We ran transition-state theory on HSE06-D3(BJ)//r²SCAN+rVV10 on benzoic acid adsorbed on methylated amorphous SiO2 (a model of SiOCH), with 2.8 Si-CH3 and 1.4 OH per nm² (1.45 nm² cell) (remark: not checked against measurements; one patch of a glass that a learned potential made; the slab may have a lower form) and found that its Arrhenius activation energy of molecular desorption (250 °C) is 0.83 eV, its log10 of the rate constant of molecular desorption in s⁻¹ (150 °C) is 8.1, its log10 of the rate constant of molecular desorption in s⁻¹ (250 °C) is 10.0, its log10 of the rate constant of molecular desorption in s⁻¹ (350 °C) is 11.3 and its log10 of the rate constant of molecular desorption in s⁻¹ (450 °C) is 12.2.